Calculated properties

Fe₂PdP (I4̄2m, #121) by r²SCAN => magnetic moment per atom 1.24 μB/atom
BaRh₃PbP₂ (R3̄m, #166) by r²SCAN => magnetic moment per atom 0.00 μB/atom
Zr4GeSi (P4/nmm) by r²SCAN => magnetic moment per atom 0.00 μB/atom
Li2H4S3 (C2) by r²SCAN => magnetic moment per atom 0.00 μB/atom
Rb3CaAsI2 (R3m) by r²SCAN => magnetic moment per atom 0.00 μB/atom
CsMoO₃Cl (Pnma, #62) by r²SCAN => magnetic moment per atom 0.00 μB/atom
KCr₃O₈ (C2/m, #12) by r²SCAN => magnetic moment per atom 0.00 μB/atom
CaZnSi (P63/mmc) by r²SCAN => magnetic moment per atom 0.00 μB/atom
Cs₃AgTe (Cmc2₁, #36) by GGA-PBE => magnetic moment per atom 0.00 μB/atom
In₂Al₃F₁₅ (P6̄m2, #187) by r²SCAN => magnetic moment per atom 0.00 μB/atom
titanium oxyfluoride (TiOF₂) (P3₁21, #152) by r²SCAN => magnetic moment per atom 0.00 μB/atom
Na₂LiDyCl₆ (R3, #146) by r2SCAN+rVV10 (remark: 4f moments left out) => magnetic moment per atom 0.00 μB/atom
full-Heusler Fe₂TaAl by GGA-PBE => magnetic moment per atom 0.00 μB/atom
V₂CoB₆ (R3̄m, #166) by GGA-PBE => magnetic moment per atom 0.00 μB/atom
Cs2PdGeCl6 (Fm-3m) by r2SCAN+rVV10 => magnetic moment per atom 0.00 μB/atom
CuCo₄FeS₆ (C222, #21) by r²SCAN => magnetic moment per atom 0.00 μB/atom